crystal, symmetry, system, method, remark, result
ZrB2, No. 191, tantalum interstitial migration, r2SCAN meta-GGA, not checked against measurements; may not be converged with the cell's size, highest saddle-point energy along the Ta diffusion path relative to bulk Ta 14.97 eV
TaN, No. 189, manganese interstitial migration, RPBE on r2SCAN geometries, not checked against measurements; may not be converged with the cell's size; a lower path may be missing, highest saddle-point energy along the Mn diffusion path relative to bulk Mn 7.94 eV